Simulation summary

According to G0W0@r2SCAN, HfZrO2Se2 (R3) (gap: G0W0, wavelength: 589, thickness: 500) has a one-shot GW gap E_g to which the spectrum is adjusted of 3.39 eV.